Simulation summary

F-terminated Si(100)-(2×1) (one F per dimer atom), one impact of a neutral 25 eV F atom, at normal incidence onto a 0 K slab, aimed 0.1 Å from the highest Si, flight line 0.59 Å from F (height 1.5 Å above the top) and 0.10 Å from Si (at the top) | r2SCAN molecular dynamics (remark: one trajectory, not a mean) | F projectile depth at deepest penetration (from the topmost host atom, positive downward): -0.01 Å | projectile–F d_min over the whole run: 1.14 Å | projectile–Si d_min over the whole run: 1.31 Å | maximum E_recoil over all Si atoms of the slab: 5.88 eV | maximum E_recoil over all F atoms of the slab: 14.39 eV